Calculated properties

LC-ωPBE-D3(BJ)/SMD//B3LYP-D4 predicts that aqueous F⁻ attack on cluster-modeled low-k organosilicate (Si(CH$_{3}$)$_{2}$(OH)-OSi(OH)$_{3}$) with Si-O bond rupture (microsolvated by 3 extra waters, 1 mol/L etchant, associative route) (remark: this method missed its lab check) has a Gibbs free energy barrier at 25 °C (largest rise from the reactants or any preceding minimum) of 83.4 kJ mol⁻¹ and a base-10 logarithm of the per-bond Eyring rate in s⁻¹ at 25 °C and an etchant concentration of 1 mol L⁻¹ of -1.8. LC-ωPBE-D3(BJ)/SMD//B3LYP-D4 predicts that aqueous H$_{2}$O$_{2}$/F⁻ oxidation of the edge SiHF-Si bond on an H-terminated Si10 cage representing Si(100) (3 extra explicit H2O, preassociated etchant at 1 mol/L, multistep oxidation) (remark: this method missed its lab check; B3LYP-D4 and ωB97M-V disagree, so the saddle may be misplaced) has an activation free energy at 25 °C (largest rise from the reactants or any earlier minimum, on or off the pathway) of 89.9 kJ mol⁻¹ and a base-10 logarithm of the per-bond Eyring rate in s⁻¹ at 25 °C and a pre-associated etchant concentration of 1 mol L⁻¹ of -3.0. PBE0-D3(BJ)/SMD//B3LYP-D4 gives NH$_{3}$-mediated Si–O bond hydrolysis in Si(OSiH$_{3}$)$_{3}$–OH (SiO$_{2}$ cluster model) in water (microsolvated by 3 extra waters, 1 mol/L etchant, associative route) (remark: this method missed its lab check) a Gibbs free energy barrier at 25 °C (largest rise from the reactants or any preceding minimum) of 64.8 kJ mol⁻¹ and a base-10 logarithm of the per-bond Eyring rate in s⁻¹ at 25 °C and an etchant concentration of 1 mol L⁻¹ of 1.4. LC-ωPBE-D3(BJ)/SMD//B3LYP-D4 gives the aqueous oxidation of the Si-H bond of Si(SiH$_{3}$)$_{2}$(OH)-H (a cluster model of silicon) by H$_{2}$O$_{2}$ with HF (3 additional explicit solvent waters, etchant standard state 1 mol/L, etchant pieces together from the start, non-lowest alternative, multistep oxidation) (remark: this method missed its lab check) a Gibbs free energy barrier at 25 °C (largest rise from the reactants or any preceding minimum) of 134.9 kJ mol⁻¹. ωB97M-V/C-PCM//B3LYP-D4 gives the breaking by F⁻ in the presence of NH$_{4}$⁺, in water, of the Si-Si bond of an edge SiHF-Si on a ten-atom silicon cage capped with H (a (100)-face cluster model of silicon) (associative route in 1 M pre-associated etchant with 3 extra explicit solvent waters) (remark: this method missed its lab check; B3LYP-D4 and ωB97M-V disagree, so the saddle may be misplaced) a Gibbs free energy barrier at 25 °C (largest rise from the reactants or any preceding minimum) of 54.8 kJ mol⁻¹ and a base-10 logarithm of the per-bond Eyring rate in s⁻¹ at 25 °C and a pre-associated etchant concentration of 1 mol L⁻¹ of 3.2. ωB97M-V/SMD//B3LYP-D4 gives the aqueous cleavage of the Ge-H bond of GeH2(SiH3)-H (a cluster model of SiGe) by F⁻ with NH4⁺ (3 further explicit waters, etchant at 1 mol/L, its parts already together, direct path with no adduct) (remark: this method missed its lab check; ωB97M-V's barriers for Ge and SiGe are far above those from measured etch rates) a Gibbs free energy barrier at 25 °C (largest rise from the reactants or any preceding minimum) of 144.3 kJ mol⁻¹ and a base-10 logarithm of the per-bond Eyring rate in s⁻¹ at 25 °C and a pre-associated etchant concentration of 1 mol L⁻¹ of -12.5. ωB97M-V/SMD//B3LYP-D4 gives the HF-mediated aqueous cleavage, with H$_{3}$O⁺, of the Si-Si bond of SiF$_{2}$-Si on a cage edge, in a ten-atom silicon cluster model capped with H mimicking a (100) face (associative route in 1 M pre-associated etchant with 3 extra explicit solvent waters) (remark: this method missed its lab check; B3LYP-D4 and ωB97M-V disagree, so the saddle may be misplaced) a Gibbs free energy barrier at 25 °C (largest rise from the reactants or any preceding minimum) of 93.1 kJ mol⁻¹ and a base-10 logarithm of the per-bond Eyring rate in s⁻¹ at 25 °C and a pre-associated etchant concentration of 1 mol L⁻¹ of -3.5. ωB97M-V/C-PCM//B3LYP-D4 predicts that the Zr–O bond-breaking reaction between HF$_{2}$⁻ and ZrF$_{3}$-OSi(OH)$_{3}$ (zirconium silicate in the cluster approximation) under aqueous conditions (with 3 more explicit water molecules and 1 mol dm⁻³ etchant, entering group attaches to the metal first, not the most favourable route found) (remark: this method missed its lab check; the metal has fewer neighbors than in many solids, so may react far more easily than its film; the metal may hold too few waters; ωB97M-V's barriers on metals are below measured ones; forms with a further bridge, which can be much lower, were left out) has a Gibbs free energy barrier at 25 °C (largest rise from the reactants or any preceding minimum) of 46.8 kJ mol⁻¹. LC-ωPBE-D3(BJ)/SMD//B3LYP-D4 predicts that the wet-etch step in which aqueous OH⁻ breaks the Si-O bond of the SiO$_{2}$ cluster model SiF$_{3}$-OSi(OH)$_{3}$ (microsolvated by 6 extra waters, 1 mol/L etchant, associative route) (remark: this method missed its lab check) has a Gibbs free energy barrier at 25 °C (largest rise from the reactants or any preceding minimum) of 52.1 kJ mol⁻¹ and a base-10 logarithm of the per-bond Eyring rate in s⁻¹ at 25 °C and an etchant concentration of 1 mol L⁻¹ of 3.7. r²SCAN-D4/SMD//B3LYP-D4 predicts that F⁻-induced Si–O bond scission in the SiO$_{2}$ model cluster Si(OH)$_{2}$F-OSiH$_{3}$ in water (microsolvated by 2 extra waters, 1 mol/L etchant, associative route) (remark: this method missed its lab check) has a Gibbs free energy barrier at 25 °C (largest rise from the reactants or any preceding minimum) of 45.6 kJ mol⁻¹ and a base-10 logarithm of the per-bond Eyring rate in s⁻¹ at 25 °C and an etchant concentration of 1 mol L⁻¹ of 4.8. ωB97M-V/C-PCM//B3LYP-D4 predicts that the aqueous oxidation of the Ge-Si bond of GeH3-SiH3 (a cluster model of SiGe) by H2SO5 (3 further explicit waters, etchant at 1 mol/L, its parts already together, one-step oxidation) (remark: this method missed its lab check; ωB97M-V's barriers for Ge and SiGe are far above those from measured etch rates) has a Gibbs free energy barrier at 25 °C (largest rise from the reactants or any preceding minimum) of 151.4 kJ mol⁻¹ and a base-10 logarithm of the per-bond Eyring rate in s⁻¹ at 25 °C and a pre-associated etchant concentration of 1 mol L⁻¹ of -13.7. ωB97M-V/C-PCM//B3LYP-D4 predicts that the aqueous cleavage of the Si-N bond of Si(NHSiH3)(NH2)2-NHSiH3 (a cluster model of silicon nitride) by H3PO4 with H3O⁺ (3 further explicit waters, etchant at 1 mol/L, its parts already together, associative path) (remark: this method missed its lab check; probably overstates the barrier, as another protonated group would leave first; ωB97M-V's Si-N barriers are far below those from measured etch rates) has a Gibbs free energy barrier at 25 °C (largest rise from the reactants or any preceding minimum) of 47.2 kJ mol⁻¹ and a base-10 logarithm of the per-bond Eyring rate in s⁻¹ at 25 °C and a pre-associated etchant concentration of 1 mol L⁻¹ of 4.5. LC-ωPBE-D3(BJ)/SMD//B3LYP-D4 gives aqueous-phase Si–Br bond breaking by F⁻ attack on a Si(SiH$_{3}$)$_{3}$–Br cluster representing silicon after halogen etching (no further explicit solvent waters, etchant at 1 M, direct pathway, no adduct) (remark: this method missed its lab check; rough, as its top isn't a saddle; with so few waters the barrier may be far off) a Gibbs free energy barrier at 25 °C (largest rise from the reactants or any preceding minimum) of 24.1 kJ mol⁻¹ and a base-10 logarithm of the per-bond Eyring rate in s⁻¹ at 25 °C and an etchant concentration of 1 mol L⁻¹ of 8.6. PBE0-D3(BJ)/SMD//B3LYP-D4 gives the wet-etch step in which aqueous NH$_{2}$O⁻ breaks the Si-Ge bond of the SiGe cluster model SiH$_{3}$-GeH$_{3}$ (microsolvated by 3 extra waters, 1 mol/L etchant, associative route) (remark: this method missed its lab check; ωB97M-V's barriers for Ge and SiGe are far above those from measured etch rates) a Gibbs free energy barrier at 25 °C (largest rise from the reactants or any preceding minimum) of 51.7 kJ mol⁻¹ and a base-10 logarithm of the per-bond Eyring rate in s⁻¹ at 25 °C and an etchant concentration of 1 mol L⁻¹ of 3.7. ωB97M-V/SMD//B3LYP-D4 gives the aqueous cleavage of the Si-O bond of Si(OSiH3)2(O⁻)-OSiH3 (a cluster model of SiO2 in an alkali) by acid hydrolysis with H3O⁺ (microsolvated by 3 extra waters, 1 mol/L etchant, associative route) (remark: this method missed its lab check) a Gibbs free energy barrier at 25 °C (largest rise from the reactants or any preceding minimum) of 66.1 kJ mol⁻¹ and a base-10 logarithm of the per-bond Eyring rate in s⁻¹ at 25 °C and an etchant concentration of 1 mol L⁻¹ of 1.2. r²SCAN-D4/SMD//B3LYP-D4 gives the aqueous cleavage of the Si-N bond of Si(NHSiH3)2F-NHSiH3 (a cluster model of silicon nitride) by HF with H3PO4 (3 further explicit waters, etchant at 1 mol/L, its parts already together, an alternative to the lowest path found, associative path) (remark: this method missed its lab check; ωB97M-V's Si-N barriers are far below those from measured etch rates) a Gibbs free energy barrier at 25 °C (largest rise from the reactants or any preceding minimum) of 34.8 kJ mol⁻¹.